According to r2SCAN meta-GGA, the K_{Zr} defect in reidite (ZrSiO4) (1 of 4 replaced) has a net spin magnetic moment per cell of 3 Bohr magnetons and a highest spin magnetic moment among all atomic sites of 0.415 Bohr magnetons.

According to r2SCAN+rVV10, the P_{N} defect (site 3 of 5) in Hf3Nb4C2N5 [P1] (1 of 10 replaced) has a substitution energy E_sub of 3.38 eV.